Computed values

Formula & Space group & System & Functional & Remark & Result \\
\hline
the reaction SiClN(C(CH3)(NCH3))(CH3)* → Me-amd* + SiCl* on Ni-terminated δ-Ni2Si(100) (axes b < a < c) & - & Me-amd: N,N'-dimethylacetamidinate & rev-vdW-DF2 & this method missed its lab check & activation barrier from the adsorbed reactant 0.60 eV \\
amorphous indium gallium zinc oxide with an atomic ratio of In:Ga:Zn = 4:2:3 & - & Zn atom (bonded to 4 O at 1.95 to 2.08 Å), quenched structure 2, no defects & r2SCAN with semicore states & such values missed their lab check; a learned potential made the glass & quadrupole coupling C_Q of ⁶⁷Zn -17.3 MHz \\
substitutional nitrogen impurity (N_O) in amorphous Ga2O3 & - & O site, d(Ga–O) = 1.86, 1.90, 1.92 Å in the defect-free cell & DFT-HSE06 & a learned potential made the glass; not checked against measurements, and a related check on crystals missed; one site in one model & transition level above valence band (+1/-1) 1.84 eV \\
the reaction Ru(dmpd)* + O* → Ru(CH3C(CH)CHC(CH2)CH3)* + OH* on Ru(0001) & - & dmpd: 2,4-dimethylpentadienyl & rev-vdW-DF2 & this method puts whole depositions too far uphill & reaction energy (each species adsorbed separately) 0.37 eV \\
CsCl-type TiRh & - & geometry optimized at the r²SCAN level & PBEsol + Boltzmann transport with a constant mean free path & the same calculation in r2SCAN missed its lab check; the lattice has imaginary phonons at 295 K in one or more functionals & ordinary weak-field Hall coefficient at 295 K (negative if electron-like) -1.05 ×10⁻¹⁰ m³/C \\
iPrOH adsorbed on bare anatase TiO2(101) & - & not dissociated, surface concentration 0.86E14 cm-2 & RPBE-D3//r2SCAN+rVV10 & - & adsorption energy (negative if bound) -1.08 eV \\
α-cristobalite SiO2(101) with 4.9 single silanols per nm² & - & Cl atom (in Cl4H2NSi2; bonded to Si; Cl-Si 2.05 Å) of the adsorbed product of the step O-Si(SiCl3)Cl2* + NH3 → O-Si(SiCl3)Cl(NH2)* + HCl (earlier: Si2Cl6 binds at O-H and loses Cl as HCl; SiCl3 = trichlorosilyl), coverage 0.61 per nm² & r2SCAN on r2SCAN+rVV10 geometries & the product may have lower forms & Bader charge of Cl (ground state) -0.75 e; Bader charge of Cl (with the core hole, counting its charge) 0.02 e; adsorbate's gain of Bader electrons with the core hole (which overstates the charge transfer) 0.09 \\
gaseous Fe(dmbd) & - & name: (2,3-dimethylbutadiene)iron & ωB97M-V//ωB97X-D3(BJ) & not checked against measurements; spin-contaminated & vertical ionization energy 6.36 eV; vertical electron affinity 0.50 eV \\
amorphous In-Zn oxide (In:Zn = 1:1) & - & In atom (bonded to 6 O at 2.14 to 2.36 Å), defect-free, quenched sample 1 & LAK on r2SCAN geometries & such values missed their lab check, which had only other elements; a learned potential made the glass & quadrupole coupling C_Q of ¹¹⁵In -187 MHz \\
Langmuir–Hinshelwood step acac(a) + HCOOH(a) → Hacac(a) + HCOO(a) over Ni(111) & - & Hacac: acetylacetone (enol), acac: acetylacetonate & harmonic transition-state theory on RPBE//rev-vdW-DF2 & - & log10 of the forward rate constant in s⁻¹ (200 °C, per site at unit coverages) 9.8; log10 of the forward rate constant in s⁻¹ (300 °C, per site at unit coverages) 10.2; log10 of the forward rate constant in s⁻¹ (400 °C, per site at unit coverages) 10.5; log10 of the backward rate constant in s⁻¹ (300 °C, per site at unit coverages) 8.7 \\
Ru on S's site in free-standing monolayer 2H-WS2 & - & - & DFT-HSE06 & - & most stable charge with Fermi level in mid gap 0.00 e; highest stable charge 1 e; lowest stable charge -1 e \\
AlN(10-10), with one NH2 on each top Al and one H on each top N, after adsorbing 6.5 HF per nm² & - & 0.93 nm² slab cell & r2SCAN+rVV10 & - & mean Bader charge before the modification (surface N bonded to 1 H of the added atoms) -1.55 e; mean Bader charge after the modification (surface N bonded to 1 H of the added atoms) -1.11 e \\
TiN(100) (clean surface) & - & Cl atom (bonded to Ti of the surface) of reacted SiMe3Cl (split into C3H9Si (on N and Ti) and Cl (on Ti)), coverage = 0.86/nm2 & r2SCAN on r2SCAN+rVV10 geometries & other products may be lower & Bader charge of Cl (ground state) -0.74 e; Bader charge of Cl (with the core hole, counting its charge) -0.03 e; adsorbate's gain of Bader electrons with the core hole (which overstates the charge transfer) 0.35 \\
N3≡Si• dangling bond near the Si3N4/GaN polar-face interfaces & - & interface 2, GaN (000-1) (N face)/amorphous Si3N4, d = 5.1 Å into the Si3N4 & TASK & one site in one model; the same calculation in HSE06 missed its lab check & effective correlation energy U (charge 0) 1.57 eV \\
TaRuB & Pmma, orthorhombic & r2SCAN-relaxed structure, b < c < a & r2SCAN+SOC & - & ballistic conductance per area (across the (111) plane) 0.771 ×10¹⁵ S/m² \\
the asymmetric 51.7° grain boundary (6 -8 5)/(2 0 -1) (Σ25) in fcc Cu & - & - & RPBE & not checked against measurements & grain boundary energy 0.74 J/m² \\